LDA gives single-layer SnS-type Sn2SeTe with upper Sn/Se and lower Sn/Te atoms (energy-minimized from a polar starting model) (remark: not checked against measurements) a cation effective charge over the full polar displacement of 5.9 e.
GGA-PBEsol gives monolayer PbGeTe2 in the SnS structure, Ge and Te on top, Pb and Te at the bottom (energy-minimized from a polar starting model) (remark: not checked against measurements) a cation effective charge over the full polar displacement of 5.7 e.